Simulation summary

We ran r2SCAN on Co2PdFe4 intermetallic (I4mm) (under biaxial strain of +0.8% in the (110) plane) and found that its volume per atom is 12.2 A^3/atom. We ran HSE06 on VCsAs2O7 (C2) and found that its net spin moment is 0.18 Bohr magnetons per atom. We ran PBEsol+DMFT on Li2LuMnSe4 (lithium lutetium manganese selenide) (P2/m) and found that its calculated VBM–CBM gap is 0.00 eV. We ran BEEF-vdW on PbMg2Cl6 (lead magnesium chloride) (P-31m) and found that its strong optical absorption onset E_onset at 10 μm⁻¹ is 4.431 eV, its power reflection coefficient at 589 nm is 10.59 %, its refractive index at 589 nm is 1.965, its k (589 nm) is 0.000, its refractive index at 193 nm is 1.192 and its k (193 nm) is 0.522. We ran MACE-MPA-0 (machine-learned potential) on CdPdPtGe2 (cadmium palladium platinum germanide) (I-4m2) (remark: doubtful: it relaxed to a cell whose proportions differ from the given one's by over 8%) and found that its minimum optical phonon frequency ω_min at the Γ point (imaginary modes negative) is 25.28 1/cm. When CoMgGe (cobalt magnesium germanide) (P4/nmm) is calculated with r2SCAN, the volume per atom is 15.1 A^3/atom. We ran r2SCAN on Pd3Si4 (palladium silicide) (R-3m) and found that its formation energy from the elements is -0.29 eV per atom. We ran r2SCAN on AgKGe2H6 (Pm) and found that its conduction-band effective mass is 0.74 m_e. We ran HSE06 on ordered W0.75Mo0.25O3 (I4mm) (remark: doubtful) and found that its k (589 nm) is 0.018. When Mg2BeSeTe2 (Imm2) (under biaxial strain of -1.2% in the (010) plane) is calculated with PBEsol+SOC, the calculated lowest direct band-gap energy E_dir is 1.490 eV. We ran HLE16 on W3S2Se4 (P3m1) (under uniaxial strain of +1.5% in the [11-20] direction, other dimensions fixed) and found that its hole effective mass (harmonic mean over directions) is 0.802 m_e. When TaTiRu2 intermetallic (P4/mmm) is calculated with LDA, the formation energy from the elements is -0.52 eV per atom.